Q: What does r2SCAN meta-GGA give for Re diffusion along the Σ7 (21-30)[0001] symmetric tilt grain boundary in hcp Ru (remark: this method missed its lab check)?
A: The excess energy of Re on a substitutional site over the most favorable Re configuration there is 0.00 eV, the relative energy of the substitutional Re–vacancy pair on Ru sites, referenced to the most stable Re state there is 1.22 eV and the energy of interstitial or interstitialcy Re above the most favourable Re configuration there is 1.33 eV.